Computed values

Compound & Space group & Case & Method & net spin within the atom's Voronoi cell [electrons] \\
\hline
diamond cubic Si & Fd-3m & vacancy-Li pair (v(Si)–Li(i)), charge +1, spin 1, about Cs symmetry, nucleus: Si with 4 Si at 2.35 to 2.36 Å, 3.65 Å from the atom with the most spin, mean of 2 alike & DD-PBE0 on HSE06 geometries & 0.032 \\